Simulation summary

amorphous WO₃ surface bearing 4.1 OH groups per square nanometer, a model of the native oxide on W metal, H2O adsorbed on a full inhibitor layer of trimethoxy(propyl)silane (bound by Si(nPr)(OMe)3 + H* → SiC5H13O2* + CH4O; 2.0 per nm²), 1.46 nm² cell
functional: rev-vdW-DF2//r2SCAN+rVV10
remark: r2SCAN+rVV10 missed its lab check on layers' densities and losses; one patch of a glass that a learned potential made
molecular adsorption energy (negative if bound): -0.30 eV

amorphous HfO2 with 6.7 OH per nm², H2O adsorbed on a full inhibitor layer of 1,2,4-triazole (bound by triazole + OH* → C2H2N3* + H2O; 4.2 per nm²), 1.19 nm² cell
functional: r2SCAN+rVV10
remark: this method missed its lab check on layers' densities and losses; one patch of a glass that a learned potential made
molecular adsorption energy (negative if bound): -0.98 eV